Calculated properties

## φ-Al10Mn3, Al-site Co (Co_Al) (12-fold site), 1-in-20 replacement
r2SCAN meta-GGA results
remark: doubtful
energy of substitution: 0.09 eV

## tetragonal N3Nb4, Nb-site Y (Y_Nb) (5-fold site), 1-in-20 replacement
r2SCAN meta-GGA results
a: 4.424 angstrom
lattice parameter c: 8.640 angstrom
avg. dopant–NN distance (5 neighbors): 2.294 angstrom
ΔV/V (per-atom volumes): 1.587 %

## tetragonal AuCa2Ge4Pt3 [No. 115]
HSEsol results
electronic DOS in a window of about ±0.4 eV centered on the Fermi energy: 0.332 states/eV per atom

## tetragonal Co2FeNi2 [No. 107]
PBEsol+SOC results
electronic DOS in a window of about ±0.4 eV centered on the Fermi energy: 1.135 states/eV per atom
largest local spin magnetic moment μ_spin: 2.572 μB
largest orbital moment magnitude on any atom: 0.077 μB

## (10-10)-oriented hexagonal Al3FeSn2Y3 surface [No. 189], film 18.6 angstroms in thickness
mBEEF results
electronic DOS in a window of about ±0.2 eV centered on the Fermi energy: 0.422 states/eV per atom

## Pt4In [Imma], (001) surface, 20.8 Å film
r2SCAN meta-GGA results
surface energy γ: 1.72 J/m^2

## (110)-oriented cubic La2PdRu surface [No. 225], film 7.5 angstroms in thickness
GGA-PBEsol results
computed band gap Eg: 0.00 eV

## (100)-oriented tetragonal Cu3Ni4Zn surface [No. 139], film 9.9 angstroms in thickness
HISS results
computed band gap Eg: 0.00 eV

## triclinic Ba2Cl2NiO10Te4 [No. 2], O-site N (N_O) (site 5 of 5), 1-in-20 replacement
r2SCAN+rVV10 results
total magnetic moment per cell: 3 μB
largest local spin magnetic moment μ_spin: 1.627 μB

## Fe5Sn [P-3m1], (10-10) surface, 3.5 Å film
r2SCAN meta-GGA results
electronic DOS in a window of about ±0.2 eV centered on the Fermi energy: 0.636 states/eV per atom
largest local spin magnetic moment μ_spin: 3.031 μB

## (10-10)-oriented hexagonal CoSn8 surface [No. 189], film 6.9 angstroms in thickness
GGA-PBEsol results
remark: doubtful
electronic DOS in a window of about ±0.2 eV centered on the Fermi energy: 0.537 states/eV per atom

## tetragonal Al2BaPt2 [No. 129]
HSE03+SOC results
electronic DOS in a window of about ±0.2 eV centered on the Fermi energy: 0.509 states/eV per atom

## (11-20)-oriented rhombohedral Ca2LuO6Sb surface [No. 148], film 8.6 angstroms in thickness
PBEsol+D3 results
ionization potential (IP): 5.59 eV

## Sc3Pt2Sn3 [P-62m]
PET-OMat-S (machine-learned potential) results
minimum optical phonon frequency ω_min at the Γ point (imaginary modes negative): 76.21 1/cm

## Mg2Cd3S3Te2 [Cm], neutral S vacancy (site 1 of 3), 30-atom cell, from the pure elements
GGA-PBEsol results
defect formation energy: 4.12 eV

## orthorhombic Cu5PdTiY [No. 25]
SevenNet-l3i5 (machine-learned potential) results
B0: 113 GPa